crystal, space group, system, theory, remark, result
zinc blende InP, "F-43m, #216", "Zr replacing In, Δμi = 0 for all elements, relative to the elemental phases", rev-vdW-DF2 with HSE06 band edges, not checked against measurements, formation energy for EF in the middle of the band gap -0.59 eV; most stable charge state with the Fermi level at midgap 1 e
A-type La2O3, -, "Cr replacing La, Δμi = 0 for all elements, relative to the elemental phases", rev-vdW-DF2 with HSE06 band edges, not checked against measurements, formation energy for EF in the middle of the band gap 4.74 eV; most stable charge state with the Fermi level at midgap 1 e
AlSb, F-43m, "B on Al's site, with the pure elements as reservoirs", r2SCAN+rVV10 with HSE06 band edges, not checked against measurements, formation energy for EF in the middle of the band gap 2.08 eV; most stable charge state with the Fermi level at midgap 0.00 e
4H-SiC, -, "Pd replacing C, substitution at the 2b Wyckoff site, 4-fold coordinated by silicon, mean distance 1.88 Å, chemical potentials set to those of the pure elements", rev-vdW-DF2 with HSE06 band edges, not converged with the cell's size; not checked against measurements, formation energy for EF in the middle of the band gap 4.72 eV; most stable charge state with the Fermi level at midgap 2 e
diamond cubic Si, "Fd-3m, #227", "interstitial P atom, Δμi = 0 for all elements, relative to the elemental phases", DFT-HSE06, a lower state may be missing; not checked against measurements, formation energy for EF in the middle of the band gap 3.45 eV; most stable charge state with the Fermi level at midgap 1 e; E_form at the VBM (q = +1) 2.88 eV; E_form at the VBM (q = 0) 3.45 eV; E_form at the VBM (q = -1) 4.18 eV
alpha-quartz SiO2, "P3221, #154", "Pb replacing Si, Δμi = 0 for all elements, relative to the elemental phases", DFT-HSE06, not checked against measurements, formation energy for EF in the middle of the band gap 8.20 eV; most stable charge state with the Fermi level at midgap 0.00 e; E_form at the VBM (q = +1) 8.03 eV; E_form at the VBM (q = 0) 8.20 eV; E_form at the VBM (q = -1) 12.93 eV; E_form at the VBM (q = -2) 17.78 eV
HfO2, "Pca21, #29", "Li replacing Hf, Δμi = 0 for all elements, relative to the elemental phases", r2SCAN with HSE06 band edges, not checked against measurements, formation energy for EF in the middle of the band gap 6.25 eV; most stable charge state with the Fermi level at midgap -3 e
C, Fd-3m, "Ga on C's site, with the pure elements as reservoirs", rev-vdW-DF2 with HSE06 band edges, not converged with the cell's size; not checked against measurements, formation energy for EF in the middle of the band gap 7.24 eV; most stable charge state with the Fermi level at midgap -1 e